Computed values

Q: What does rev-vdW-DF2 give for the reaction Al(N(CH3)3)* → Al* + N(CH3)3* on Al-terminated γ-TiAl(110)?
A: The Al-N bond length in the transition state (breaking bond) is 3.06 Å, the abs(ν_imag) at the TS, rigid slab is 56 1/cm, the Bader charge on the adsorbate in the transition state (net) is -0.12 e and the ΔZPE‡ (forward) is -0.06 eV.

Q: What does rev-vdW-DF2 give for the reaction Al(N(CH3)2)2* → Al(N(CH3)2)* + N(CH3)2* on Al-terminated Al3Ta(110)?
A: The Al-N bond length in the transition state (breaking bond) is 3.03 Å, the abs(ν_imag) at the TS, rigid slab is 186 1/cm, the Bader charge on the adsorbate in the transition state (net) is -1.02 e and the ΔZPE‡ (forward) is -0.05 eV.

Task: estimate the rev-vdW-DF2 result for the surface reaction AlH2(Me-amd)(ads) → AlH2(ads) + Me-amd(ads) on Al/Sc-terminated Al3Sc(111) (Me-amd: N,N'-dimethylacetamidinate) (remark: DFT didn't follow the whole path).
Answer: Al-N bond length in the transition state (breaking bond) 1.97 Å, abs(ν_imag) at the TS, rigid slab 148 1/cm, Bader charge on the adsorbate in the transition state (net) -0.54 e and ΔZPE‡ (forward) 0.01 eV

Q: What does rev-vdW-DF2 give for the dissociation of Al(N(CH3)2)3Cl* into Al(N(CH3)2)2Cl* and N(CH3)2* on Al/Rh-terminated RhAl(110) (remark: the barrier may be too low, as DFT didn't follow the whole path)?
A: The Al-N bond length in the transition state (breaking bond) is 2.55 Å, the abs(ν_imag) at the TS, rigid slab is 51 1/cm, the Bader charge on the adsorbate in the transition state (net) is -0.95 e and the ΔZPE‡ (forward) is -0.06 eV.

Task: estimate the rev-vdW-DF2 result for the reaction AlH2(N(CH3)3)* → AlH2* + N(CH3)3* on Al-terminated θ-CuAl2(001).
Answer: Al-N bond length in the transition state (breaking bond) 3.23 Å, abs(ν_imag) at the TS, rigid slab 54 1/cm, Bader charge on the adsorbate in the transition state (net) -0.06 e and ΔZPE‡ (forward) -0.07 eV

Q: What does rev-vdW-DF2 give for the reaction Al(CH3CH(CH2)CH3)2(iPr-amd)* → Al(CH3CH(CH2)CH3)2* + iPr-amd* on Al/Co-terminated CoAl(110) (iPr-amd: N,N'-diisopropylacetamidinate)?
A: The Al-N bond length in the transition state (breaking bond) is 2.48 Å, the abs(ν_imag) at the TS, rigid slab is 72 1/cm, the Bader charge on the adsorbate in the transition state (net) is -0.29 e and the ΔZPE‡ (forward) is 0.04 eV.